DFT results

r2SCAN gives YCoSi2 (Cmcm) an rms electron velocity at the Fermi level of 5.49 10⁵ m/s, an a-axis plasma frequency of 4.94 eV, a ħω_p,b of 2.76 eV and a plasma frequency ωp along c of 5.73 eV.
r2SCAN+rVV10 gives orthorhombic ZnSiN₂ a maximum acousto-optic figure of merit M2 for longitudinal waves of 1.08 10⁻¹⁵ s³/kg, a max. Brillouin FOM (n⁷p²/ρv) of 11.0 10⁻⁹ m² s/kg, a pressure dependence of the mean index of refraction d⟨n⟩/dP of -1.71 10⁻³ per GPa and a highest photoelastic stress coefficient of 3.45 per TPa.
r2SCAN gives cubic Cr₄SiS₈ (F4̄3m) a bulk modulus of 69 GPa.
r2SCAN+rVV10 predicts that the (100) surface of HfTa5Mo6 (Immm) has a vacuum work function of 4.73 eV.
r2SCAN, from the Fermi surface gives tetragonal Ni₄Zn₃Ge (I4/mmm) a mean intraband plasma frequency of 6.10 eV.
G0W0@r2SCAN+U with spin-orbit coupling gives monoclinic Li₄Ni₃Fe(PO₄)₄ (Pm) (start: r²SCAN+U) a bandgap from single-shot GW on top of r²SCAN+U with SOC of 4.14 eV and an exchange splitting of the conduction band minimum from G0W0 on top of r2SCAN+U including spin-orbit coupling of 0.08 eV.
evGW0 predicts that orthorhombic ordered Mg₀.₅Cd₀.₅Se (Pna2₁) has a calculated band gap of 3.36 eV.
Boltzmann equation in r2SCAN+U, with Ta's mass set to 50.9 predicts that triclinic Cu₁₁Ta₆O₂₆ (P1̄) (temperature: 300, mass of: Ta, mass: 50.9) (remark: without scattering by spins) has a κph along b (300 K, Peierls–Boltzmann equation, r²SCAN+U, mass substitution on one element) of 2.58 W/m-K and a lattice thermal conductivity along the c axis at 300 K (BTE, r2SCAN+U, one element's mass altered) of 3.57 W/m-K.
r2SCAN+U gives BaSr2Y2Cu2PtO10 (Cm) a crystal density of 6.51 g/cm³ and a decomposition energy (negative if stable) of 14 meV/atom.
r2SCAN+U gives brannerite-type MnV2O6 (C2/m) a G-modulus of 46 GPa and an E-modulus of 115 GPa.
Boltzmann equation in the hybrid HSE06, with Ra's mass set to 137.3 gives tetragonal RaCu₂O₂ (I4₁/amd) (temperature: 300, mass of: Ra, mass: 137.3) a coherence fraction κC/κL at 300 K (HSE06 phonon BTE, one element's mass changed) of 10.72 %, a Γ_4ph/Γ_total of heat-carrying modes (300 K, BTE, HSE06, modified mass for one element) of 14.9 %, a MFP above which phonons carry half of the heat at 300 K (HSE06 Boltzmann transport, mass of one element altered) of 11.4 nm, an a-axis phonon thermal conductivity κph at T = 300 K from HSE06 Boltzmann transport with one element's mass artificially changed of 3.48 W/m-K, a lattice thermal conductivity along the b axis at 300 K from the Boltzmann transport equation in HSE06 with the atomic mass of one element changed of 3.48 W/m-K and a κ_lat,c (300 K, BTE, HSE06, mass substitution on one element) of 1.92 W/m-K.
r2SCAN gives orthorhombic Y₂CuGaGe₂ (Imm2) a G-modulus of 61 GPa and an E-modulus of 150 GPa.